* HgZn2Sn (F-43m, cubic), on the lattice of HgZn2Pb: DFT (LDA) D(E) averaged from about 0.2 eV below to about 0.2 eV above EF 0.391 states/eV per atom, avg. Fermi velocity vF 11.23 10⁵ m/s